Calculated properties

| Crystal | System | Method | Remark | Result |
|---|---|---|---|---|
| α-quartz SiO2(0001) with 9.7 geminal silanols per nm² | C atom (in C12H33N4Zr; bonded to 3 H and C; C-C 1.52 Å; one of 3 alike) of reacted Zr(NEtMe)4 (turned into C12H33N4Zr (with H from the slab, on O)), coverage 0.70 per nm² | PBEsol ΔSCF on r2SCAN+rVV10 geometries | not checked against measurements; other products may be lower | core-level C 1s binding-energy shift (relative to C bonded to 3 H and C in gaseous Zr(NEtMe)4) -0.10 eV |
| pristine (010) facet of Pnma NiSi (smallest lattice constant b) | C atom (in CH3S; bonded to 3 H and S) of reacted MeSH (split into CH3S (on Si) and H (on Si)), surface coverage 0.89 nm⁻² | RPBE ΔSCF on r2SCAN+rVV10 geometries | not checked against measurements; the thin slab distorts; the surface is metastable, as it has a lower form; other products may be lower | core-level C 1s binding-energy shift (relative to C bonded to 3 H and S in gaseous MeSH, after adding the adsorbate-free surface's work function) -2.12 eV |